First-principles data

GGA-PBE run on Mn2GaAl2Ge (P4mm), +1.6% biaxial strain in the (001) plane finished: electronic density of states near the Fermi level (within about 0.2 eV) = 0.329 states/eV per atom, spin polarization P close to the Fermi level = -12.27 %, largest single-site spin moment (m_max) = 1.989 Bohr magnetons, total energy per atom referenced to zero strain = 5.196 meV/atom, avg. in-plane stress (+ = tension) = 3.469 GPa
GGA-PBEsol run on NaLaTa2O6 (P4/mmm), -1% biaxial strain in the (110) plane finished: out-of-plane strain normal to (110) = 1.002 %
PET-MAD-S 1.6+D3(BJ) (machine-learned potential) run on Sn3MgO4 (Amm2), +1.6% biaxial strain in the (001) plane finished: cell volume per atom = 17.9 Å3/atom
GGA-PBEsol run on Ti2SiGe (C2/m), +2% biaxial strain in the (001) plane (remark: without LO-TO splitting) finished: highest Γ-point phonon frequency = 333 1/cm
r²SCAN run on Ba2MnFeO6 (P4/mmm), +1% biaxial strain in the (001) plane finished: magnetic moment per atom = 0.70 μB/atom
PW91 run on GaVTe4 (P2/m), -1.5% uniaxial strain along [001], other dimensions held finished: electronic density of states near the Fermi level (within about 0.4 eV) = 0.561 states/eV per atom, largest single-site spin moment (m_max) = 1.579 Bohr magnetons
GGA-PBE run on Al2In2BiAs2Sb (Pmm2) finished: volumetric mass density = 5.223 g/cm³, mean distance to the closest neighbouring atom = 2.632 angstrom, lattice constant a = 4.433 angstrom, length of lattice vector b = 8.744 angstrom, lattice parameter c = 6.267 angstrom, ⟨d⟩ from the Bi site to its 4 NNs = 2.811 angstrom
LDA run on Ti3Co3Ge2Si (P-62m) finished: density of states at the Fermi level = 0.967 states/eV per atom, largest single-site spin moment (m_max) = 0.000 Bohr magnetons
PET-OMat-S (machine-learned potential) run on YAlP2 (P3m1) finished: lowest q = 0 optical phonon frequency ν_opt (minus sign if imaginary) = 46.63 1/cm
GGA-PBE run on CoZrP2 (P4/nmm), +3% uniaxial strain along [001] finished: lowest q = 0 optical phonon frequency ν_opt (minus sign if imaginary) = 94.57 1/cm
HSE run on Gd2O3 (P-4m2) finished: calculated VBM–CBM gap = 2.71 eV [lab value: Gd2O3 (Ia-3): band gap = 5.3 eV (approximate)]
r²SCAN run on Ta2Nb3C2N3 (Amm2), +3.6% biaxial strain in the (001) plane finished: lattice constant a = 2.970 angstrom, length of lattice vector b = 3.104 angstrom, lattice parameter c = 25.33 angstrom, volumetric mass density = 10.05 g/cm³, mean distance to the closest neighbouring atom = 2.257 angstrom, minimum first-shell distance around N = 2.228 angstrom
PW91 run on Zr2SSe3, sheet finished: electron affinity χ = 5.57 eV
r²SCAN run on La2Ag3Pd3Al4 (Amm2) finished: calculated VBM–CBM gap = 0.00 eV
LDA run on Ga6N5P (P-6m2) (remark: doubtful: the gap is so narrow that the bands may be inverted) finished: electron effective mass m* = 0.15 m_e
PET-OMat-S (machine-learned potential) run on BaTi2Sb2S (P4/mmm) finished: G_VRH = 27.50 GPa, Hill-averaged Young's modulus = 71.20 GPa, elastic tensor component C11 = 147.9 GPa, elastic tensor component C12 = 24.95 GPa, elastic tensor component C13 = 31.98 GPa, elastic tensor component C33 = 71.92 GPa
GGA-PBE run on GeSe, two-dimensional crystal finished: hole effective mass (harmonic mean over directions) = 1.816 m_e
rev-vdW-DF2 run on Mg2CdSnO4 (P4mm) finished: electron effective mass m* = 0.22 m_e
vdW-DF-C09 run on SnGe (F-43m), at 4 GPa finished: cell volume per atom = 27.4 Å3/atom
vdW-DF-cx run on CaBGeN (P4/nmm) (remark: doubtful: it includes the strain energy of another functional's geometry) finished: heat of formation = -0.59 eV atom⁻¹
GGA-PBEsol run on Al5PAs4 (R3m), on the lattice of Ga5PAs4 finished: hole effective mass (harmonic mean over directions) = 0.265 m_e
GGA-PBEsol run on CsRbPb2I6 (P4/mmm) finished: heat of formation = -1.14 eV atom⁻¹
SevenNet-0 (machine-learned potential) run on Zn2SSe (P3m1) finished: cell volume per atom = 21.9 Å3/atom
r²SCAN run on Zr4GeSb7 (Pm), +1.6% biaxial strain in the (001) plane finished: lattice constant a = 7.450 angstrom, length of lattice vector b = 4.050 angstrom, lattice parameter c = 9.578 angstrom, volumetric mass density = 7.411 g/cm³, mean distance to the closest neighbouring atom = 2.961 angstrom, minimum first-shell distance around Ge = 2.816 angstrom